F⁻ attack on Si(OH)3-OH with Si–O bond breaking in aqueous medium (with 1 more explicit water and 1 M etchant, adduct-forming associative path) was studied in ωB97M-V/SMD//B3LYP-D4 (remark: this method missed its lab check; the change with temperature is unreliable; with so few waters the barrier may be far off), where its Gibbs free energy barrier at 80 °C (largest rise from the reactants or any preceding minimum) equals 57.8 kJ/mol and its lg(k/s⁻¹) per bond from Eyring theory at 80 °C and c(etchant) = 1 mol/L equals 4.3.